Task: estimate the PET-OMat-S (machine-learned potential) result for orthorhombic Cs2PbCdBr3Cl3 [Cmmm, No. 65].
Answer: maximum zone-centre vibrational frequency of the computational cell 222.0 cm-1

Q: What does LDA give for cubic ordered Al0.75Ga0.25P [P-43m, No. 215]?
A: The maximum zone-centre vibrational frequency of the computational cell is 443.8 cm-1 and the mixing energy relative to GaP and AlP in the F-43m structure is 2.339 meV per atom.